Formula & Space group & Theory & Result \\
\hline
Cu4Al3 & R-3 & DFT-r2SCAN & 3d-projected electron count per Cu site in the occupied bands 9.7; Cu 3d-band center vs. EF (occupied states) -4.36 eV; 3p-projected electron count per Al site in the occupied bands 2.7; Al 3p-band center vs. EF (occupied states) -4.74 eV \\
Y4IrSn3 & Pmm2, #25 & DFT-r2SCAN & 5p-projected electron count per Sn site in the occupied bands 3.0; Sn 5p-band center vs. EF (occupied states) -2.47 eV \\